First-principles data

Si0.81Ta0.19O2.095 glass | a learned potential | density: 3.121 g/cm³ | number density: 64.22 atoms/nm³ | mean coordination of the cations: 4.206
As37S6Sb29Se28 glass | r²SCAN+rVV10 (remark: a learned potential made the glass) | density: 5.091 g/cm³ | Young's modulus: 23.0 GPa | mean coordination: 2.75 | mean bond length: 2.588 Å | formation energy: -0.0254 eV/atom
Se88Si12 glass | r²SCAN+rVV10 (remark: a learned potential made the glass) | density: 3.896 g/cm³ | Young's modulus: 11.6 GPa | mean coordination: 2.24 | mean bond length: 2.331 Å | formation energy: -0.0816 eV/atom
amorphous Ge25Se47S14Te14 | r²SCAN+rVV10 (remark: a learned potential made the glass) | density: 4.129 g/cm³ | Young's modulus: 15.3 GPa | mean coordination: 2.51 | mean bond length: 2.393 Å | formation energy: -0.149 eV/atom
amorphous Al71Si18B11 oxide | r²SCAN+rVV10 (remark: a learned potential made the glass) | density: 2.824 g/cm³ | Young's modulus: 120 GPa | mean coordination of the cations: 4.29 | mean bond length: 1.745 Å | formation energy: -3.07 eV/atom
Sn0.8In0.12W0.08O2.02 glass | r²SCAN+rVV10 (remark: a learned potential made the glass) | density: 6.669 g/cm³ | Young's modulus: 119 GPa | mean coordination of the cations: 5.85 | mean bond length: 2.061 Å | formation energy: -1.79 eV/atom
Si13Te87 glass | r²SCAN+rVV10 (remark: a learned potential made the glass) | density: 5.252 g/cm³ | Young's modulus: 19.2 GPa | mean coordination: 2.40 | mean bond length: 2.711 Å | formation energy: 0.0835 eV/atom
Ta0.92Si0.08O2.46 glass | r²SCAN+rVV10 (remark: a learned potential made the glass) | density: 6.944 g/cm³ | Young's modulus: 82.7 GPa | mean coordination of the cations: 5.39 | mean bond length: 1.926 Å | formation energy: -3.01 eV/atom
Ti0.65Al0.35O1.825 glass | r²SCAN+rVV10 (remark: a learned potential made the glass) | density: 3.665 g/cm³ | Young's modulus: 138 GPa | mean coordination of the cations: 5.25 | mean bond length: 1.899 Å | formation energy: -3.27 eV/atom
glassy B18Co67Fe15 | r2SCAN (remark: a learned potential made the glass) | density: 8.227 g/cm³ | mean coordination: 12.3 | mean bond length: 2.432 Å | formation energy: 0.0220 eV/atom
La0.35Al0.33Hf0.32O1.66 glass | r²SCAN+rVV10 (remark: a learned potential made the glass) | density: 6.494 g/cm³ | Young's modulus: 113 GPa | mean coordination of the cations: 5.91 | mean bond length: 2.197 Å | formation energy: -3.61 eV/atom
In0.56Zn0.44O1.28 glass | r²SCAN+rVV10 (remark: a learned potential made the glass) | density: 6.389 g/cm³ | Young's modulus: 102 GPa | mean coordination of the cations: 4.97 | mean bond length: 2.094 Å | formation energy: -1.68 eV/atom
Si0.81Zn0.19O1.81 glass | r²SCAN+rVV10 (remark: a learned potential made the glass) | density: 2.527 g/cm³ | Young's modulus: 57.3 GPa | mean coordination of the cations: 3.94 | mean bond length: 1.681 Å | formation energy: -2.76 eV/atom
Ge21Se17Te62 glass | r²SCAN+rVV10 (remark: a learned potential made the glass) | density: 5.160 g/cm³ | Young's modulus: 17.9 GPa | mean coordination: 2.50 | mean bond length: 2.626 Å | formation energy: 0.0111 eV/atom
Sr0.53Si0.35Sc0.12O1.41 glass | a learned potential | density: 3.770 g/cm³ | number density: 64.97 atoms/nm³ | mean coordination of the cations: 5.689
amorphous Hf58Al36Ti6 oxide | r²SCAN+rVV10 (remark: a learned potential made the glass) | density: 7.299 g/cm³ | Young's modulus: 148 GPa | mean coordination of the cations: 5.70 | mean bond length: 2.012 Å | formation energy: -3.53 eV/atom
amorphous Al59Si22Zr19 oxynitride with 50% N | r²SCAN+rVV10 (remark: a learned potential made the glass) | density: 3.690 g/cm³ | Young's modulus: 178 GPa | mean coordination of the cations: 4.58 | mean bond length: 1.909 Å | formation energy: -2.25 eV/atom
HfAlOxNy glass (Hf:Al = 64:36, O:N = 53:47) | r²SCAN+rVV10 (remark: a learned potential made the glass) | density: 8.075 g/cm³ | Young's modulus: 158 GPa | mean coordination of the cations: 5.29 | mean bond length: 2.047 Å | formation energy: -2.57 eV/atom
ZrYOxNy glass (Zr:Y = 73:27, O:N = 92:8) | r²SCAN+rVV10 (remark: a learned potential made the glass) | density: 5.263 g/cm³ | Young's modulus: 124 GPa | mean coordination of the cations: 6.25 | mean bond length: 2.178 Å | formation energy: -3.52 eV/atom
Ti0.52La0.36Al0.12O1.76 glass | r²SCAN+rVV10 (remark: a learned potential made the glass) | density: 4.878 g/cm³ | Young's modulus: 97.1 GPa | mean coordination of the cations: 6.09 | mean bond length: 2.183 Å | formation energy: -3.51 eV/atom
As21Ge44Te35 glass | r²SCAN+rVV10 (remark: a learned potential made the glass) | density: 5.319 g/cm³ | Young's modulus: 29.9 GPa | mean coordination: 3.12 | mean bond length: 2.609 Å | formation energy: 0.0927 eV/atom
amorphous W67N33 | r2SCAN (remark: a learned potential made the glass) | density: 15.87 g/cm³ | mean coordination: 9.55 | mean bond length: 2.639 Å | formation energy: 0.0864 eV/atom
Hf0.58Sc0.23Al0.19O1.79 glass | r²SCAN+rVV10 (remark: a learned potential made the glass) | density: 7.260 g/cm³ | Young's modulus: 148 GPa | mean coordination of the cations: 5.89 | mean bond length: 2.059 Å | formation energy: -3.66 eV/atom
Zr0.68La0.17Si0.15O1.915 glass | r²SCAN+rVV10 (remark: a learned potential made the glass) | density: 5.280 g/cm³ | Young's modulus: 110 GPa | mean coordination of the cations: 6.26 | mean bond length: 2.167 Å | formation energy: -3.59 eV/atom